Simulation summary

An O atom (bonded to 2 Ga and 1 Zn; 2.73 Å from the defect) (the lower in coupling of 2 such) at an O vacancy holding two H (charge 0; as two H on metals; the missing O was bonded to 2 Ga and 2 Zn; nearest metals Ga at 1.9 Å, Zn at 2.3 Å, Zn at 2.7 Å, Zn at 3.0 Å and Ga at 3.0 Å) in amorphous gallium-zinc oxide (1:1 Ga:Zn) was studied in HSE06 on r²SCAN geometries (remark: such values missed their lab check; a learned potential made the glass), where its NQCC C_Q for ¹⁷O equals -5.28 MHz.
Within r²SCAN, an O atom (bonded to 4 In; 2.99 Å from the defect) at an O vacancy (charge +2; the missing O was bonded to 3 In; nearest metals In at 2.3 Å, In at 2.5 Å, In at 3.0 Å, In at 3.2 Å and In at 3.3 Å) in In-Ga-Zn oxide (amorphous, 5:1:6 metal atomic ratio) (remark: such values missed their lab check; a learned potential made the glass; includes a lasting rearrangement of the glass) is found to have a NQCC C_Q for ¹⁷O of 2.10 MHz and an electric-field-gradient (EFG) asymmetry η of 0.18.
Within LAK on r²SCAN geometries, an O atom (bonded to 1 In, 1 Ga and 1 Zn; 3.16 Å from the defect) at an O vacancy (charge +2; the missing O was bonded to 1 In, 1 Ga and 1 Zn; nearest metals Zn at 2.3 Å, In at 2.6 Å, Ga at 2.7 Å, Zn at 3.2 Å and In at 3.4 Å) in InGaZnO$_4$ in the amorphous phase (remark: such values missed their lab check; a learned potential made the glass) is found to have a NQCC C_Q for ¹⁷O of 5.16 MHz.
Within HSE06 on r²SCAN geometries, an O atom (bonded to 1 In and 3 Zn; 3.23 Å from the defect) at an O vacancy (charge +2; the missing O was bonded to 4 Zn; nearest metals Zn at 1.9 Å, Zn at 2.0 Å, Zn at 2.1 Å, Zn at 2.5 Å and Zn at 2.9 Å) in amorphous indium-zinc oxide (1:5 In:Zn) (remark: such values missed their lab check; a learned potential made the glass) is found to have a NQCC C_Q for ¹⁷O of 1.07 MHz.
Within HSE06 on r²SCAN geometries, an O atom (bonded to 3 In and 1 Zn; 3.53 Å from the defect) at an O vacancy (charge +2; the missing O was bonded to 2 In, 1 Ga and 1 Zn; nearest metals In at 2.1 Å, In at 2.3 Å, Ga at 2.4 Å, Zn at 2.9 Å and Ga at 3.3 Å) in In-Ga-Zn oxide (amorphous, 3:1:2 metal atomic ratio) (remark: such values missed their lab check; a learned potential made the glass; includes a lasting rearrangement of the glass) is found to have a NQCC C_Q for ¹⁷O of 2.70 MHz.
Within LAK on r²SCAN geometries, an O atom (bonded to 1 Ga and 3 Zn; 2.98 Å from the defect) at an O vacancy holding two H (charge +2; as one H on metal and a hydroxyl; the missing O was bonded to 1 In, 1 Ga and 2 Zn; nearest metals Ga at 1.7 Å, Zn at 2.1 Å, Zn at 2.3 Å, In at 2.8 Å and Ga at 3.5 Å) in In-Ga-Zn oxide (amorphous, 1:3:2 metal atomic ratio) (remark: such values missed their lab check; a learned potential made the glass) is found to have a NQCC C_Q for ¹⁷O of 2.76 MHz.
An O atom (neighbours Ga at 1.85 Å (which has 4 O), Ga at 1.87 Å (4 O), Ga at 2.03 Å (4 O); 2.97 Å from the defect) at an O vacancy (charge +2; the missing O was bonded to 3 Ga and 1 Zn; nearest metals Ga at 1.9 Å, Zn at 2.4 Å, Ga at 2.4 Å, Ga at 2.5 Å and Ga at 3.2 Å) in amorphous Ga-Zn oxide (Ga:Zn = 5:1) was studied in LAK on r²SCAN geometries (remark: such values missed their lab check; a learned potential made the glass), where its NQCC C_Q for ¹⁷O equals 5.32 MHz and its electric-field-gradient (EFG) asymmetry η equals 0.04.
Within r²SCAN, an O atom (bonded to 3 In; 3.91 Å from the defect) at interstitial H (charge -1; as a hydroxyl; nearest metals In at 2.4 Å, In at 2.5 Å, In at 2.9 Å, Ga at 2.9 Å and Ga at 3.3 Å) in In-Ga-Zn oxide (amorphous, 3:1:1 metal atomic ratio) (remark: such values missed their lab check; a learned potential made the glass; metals trap two of the electrons, and in HSE06 such forms are almost never as stable as charge +1) is found to have a NQCC C_Q for ¹⁷O of 4.13 MHz and an electric-field-gradient (EFG) asymmetry η of 0.40.
Within r²SCAN, an O atom (bonded to 1 Ga and 3 Zn; 3.92 Å from the defect) at interstitial H (charge +1; as a hydroxyl; nearest metals Ga at 2.4 Å, Zn at 2.4 Å, Ga at 2.6 Å, In at 2.9 Å and Ga at 3.1 Å) in In-Ga-Zn oxide (amorphous, 1:3:6 metal atomic ratio) (remark: such values missed their lab check; a learned potential made the glass) is found to have a NQCC C_Q for ¹⁷O of 2.93 MHz and an electric-field-gradient (EFG) asymmetry η of 0.85.
Within LAK on r²SCAN geometries, an O atom (bonded to 3 In and 1 Ga; 3.68 Å from the defect) at interstitial H (charge -1; as H on metal; nearest metals In at 1.9 Å, In at 2.3 Å, In at 2.9 Å, Ga at 3.1 Å and Ga at 3.4 Å) in In-Ga-Zn oxide (amorphous, 10:1:1 metal atomic ratio) (remark: such values missed their lab check; a learned potential made the glass; usually not the lowest form at this charge) is found to have a NQCC C_Q for ¹⁷O of 2.05 MHz.
Within LAK on r²SCAN geometries, an O atom (bonded to 3 Ga; 3.07 Å from the defect) at an O vacancy (charge 0; the missing O was bonded to 3 Ga; nearest metals Ga at 1.4 Å, Ga at 1.6 Å, Ga at 2.3 Å, Zn at 3.2 Å and Ga at 3.3 Å) in amorphous Ga-Zn oxide (Ga:Zn = 2:1) (remark: such values missed their lab check; a learned potential made the glass) is found to have a NQCC C_Q for ¹⁷O of 5.57 MHz.
Within r²SCAN, an O atom (bonded to 3 Ga at 1.82 to 2.00 Å) in Ga$_2$O$_3$ in the amorphous phase (quenched sample no. 4, free of defects) (remark: such values missed their lab check; a learned potential made the glass) is found to have a NQCC C_Q for ¹⁷O of 3.87 MHz and an electric-field-gradient (EFG) asymmetry η of 0.85.
Within LAK on r²SCAN geometries, an O atom (bonded to 2 In and 1 Zn at 1.97 to 2.13 Å) in In-Ga-Zn oxide (amorphous, 5:1:3 metal atomic ratio) (quenched sample no. 3, free of defects) (remark: such values missed their lab check; a learned potential made the glass) is found to have a NQCC C_Q for ¹⁷O of 2.64 MHz.
An O atom (bonded to 1 In and 2 Zn; 2.66 Å from the defect) at interstitial H (charge -1; as H on metal; nearest metals In at 1.8 Å, Zn at 1.8 Å, In at 3.0 Å, Zn at 3.1 Å and Zn at 3.2 Å) in In-Ga-Zn oxide (amorphous, 2:1:2 metal atomic ratio) was studied in HSE06 on r²SCAN geometries (remark: such values missed their lab check; a learned potential made the glass; usually not the lowest form at this charge), where its NQCC C_Q for ¹⁷O equals 5.25 MHz.
An O atom (bonded to 3 Ga; 3.59 Å from the defect) at interstitial H (charge +1; as a hydroxyl; nearest metals Ga at 2.6 Å, Zn at 2.6 Å, Ga at 2.6 Å, Ga at 2.9 Å and Ga at 3.3 Å) in In-Ga-Zn oxide (amorphous, 2:3:1 metal atomic ratio) was studied in HSE06 on r²SCAN geometries (remark: such values missed their lab check; a learned potential made the glass), where its NQCC C_Q for ¹⁷O equals 5.62 MHz.
Within r²SCAN, an O atom (bonded to 2 In and 2 Zn; to 2 In and 1 Zn without the defect; 2.56 Å from the defect) at interstitial H (charge -1; as H on metal; nearest metals In at 1.9 Å, In at 2.0 Å, Ga at 2.8 Å, Ga at 3.0 Å and In at 3.5 Å) in In-Ga-Zn oxide (amorphous, 3:2:1 metal atomic ratio) (remark: such values missed their lab check; a learned potential made the glass; the structure isn't a minimum in HSE06; usually not the lowest form at this charge) is found to have a NQCC C_Q for ¹⁷O of 2.39 MHz and an electric-field-gradient (EFG) asymmetry η of 0.88.
Within LAK on r²SCAN geometries, an O atom (bonded to 1 In, 1 Ga and 2 Zn at 1.92 to 2.14 Å) in amorphous In-Ga-Zn oxide (In:Ga:Zn = 2:1:1) (defect-free, quenched sample 5) (remark: such values missed their lab check; a learned potential made the glass) is found to have a NQCC C_Q for ¹⁷O of -3.22 MHz.
Within r²SCAN, an O atom (bonded to 2 In and 1 Zn; to 3 In and 1 Zn without the defect; 2.57 Å from the defect) at an O vacancy holding one H (charge -1; as H on metal; the missing O was bonded to 1 In, 1 Ga and 2 Zn; nearest metals Ga at 1.7 Å, Zn at 2.1 Å, In at 2.5 Å, Zn at 2.9 Å and Zn at 3.5 Å) in In-Ga-Zn oxide (amorphous, 4:2:3 metal atomic ratio) (remark: such values missed their lab check; a learned potential made the glass; it may ionize in a larger cell; metals trap two of the electrons, and in HSE06 such forms are almost never as stable as charge +1) is found to have a NQCC C_Q for ¹⁷O of 4.42 MHz and an electric-field-gradient (EFG) asymmetry η of 0.21.
An O atom (bonded to 3 In and 1 Zn; 3.87 Å from the defect) at interstitial H (charge +1; as a hydroxyl; nearest metals Zn at 2.4 Å, In at 2.7 Å, In at 2.7 Å, Zn at 2.8 Å and In at 2.9 Å) in amorphous indium-zinc oxide (2:1 In:Zn) was studied in r²SCAN (remark: such values missed their lab check; a learned potential made the glass; includes a lasting rearrangement of the glass), where its NQCC C_Q for ¹⁷O equals 2.63 MHz and its electric-field-gradient (EFG) asymmetry η equals 0.75.
An O atom (bonded to 1 Ga and 2 Zn; 3.36 Å from the defect) at an O vacancy holding one H (charge -1; as H on metal; the missing O was bonded to 4 Zn; nearest metals Zn at 1.4 Å, Zn at 1.6 Å, Zn at 1.8 Å, Zn at 2.2 Å and Zn at 3.6 Å) in amorphous gallium-zinc oxide (1:5 Ga:Zn) was studied in r²SCAN (remark: such values missed their lab check; a learned potential made the glass; metals trap two of the electrons, and in HSE06 such forms are almost never as stable as charge +1), where its NQCC C_Q for ¹⁷O equals 4.72 MHz and its electric-field-gradient (EFG) asymmetry η equals 0.58.
An O atom (bonded to 3 In; 3.27 Å from the defect) at interstitial H (charge -1; as H on metal; nearest metals In at 1.7 Å, In at 2.0 Å, In at 3.0 Å, In at 3.1 Å and In at 3.1 Å) in amorphous In2O3 was studied in r²SCAN (remark: such values missed their lab check; a learned potential made the glass; usually not the lowest form at this charge; includes a lasting rearrangement of the glass), where its NQCC C_Q for ¹⁷O equals 3.75 MHz and its electric-field-gradient (EFG) asymmetry η equals 0.47.
An O atom (bonded to 2 In and 1 Ga; to 2 In and 2 Ga without the defect; 2.46 Å from the defect) at an O vacancy holding one H (charge +1; as H on metal; the missing O was bonded to 3 In and 1 Ga; nearest metals Ga at 1.8 Å, In at 2.3 Å, In at 2.4 Å, In at 2.8 Å and In at 3.7 Å) in amorphous indium-gallium oxide (3:1 In:Ga) was studied in HSE06 on r²SCAN geometries (remark: such values missed their lab check; a learned potential made the glass), where its NQCC C_Q for ¹⁷O equals 5.68 MHz.
An O atom (bonded to 1 In, 2 Ga and 1 Zn at 1.91 to 2.14 Å) in In-Ga-Zn oxide (amorphous, 4:1:1 metal atomic ratio) (quenched sample no. 4, free of defects) was studied in LAK on r²SCAN geometries (remark: such values missed their lab check; a learned potential made the glass), where its NQCC C_Q for ¹⁷O equals 1.77 MHz.